DFT results

* rhombohedral Al2Ni6Co14YB6 [R3m, rhombohedral]: DFT-r2SCAN formation enthalpy -0.26 eV atom⁻¹